formula; space group; theory; result
TaZr2W2Mo; Amm2; GAM; ΔHf 0.16 eV per atom
beryllium telluride (BeTe); R-3m; r2SCAN+D3(BJ); "min. optical phonon freq. at Γ (imag. as negative) 43.87 1/cm; directionally averaged lattice thermal conductivity κL at 300 K 20.81 W/m·K; κL (⊥ c, 300 K) 30.16 W/m·K; c-axis component of the lattice thermal conductivity tensor at 300 K 2.102 W/m·K; mean κ_lat of the monoisotopic crystal at T = 300 K 22.69 W/m·K"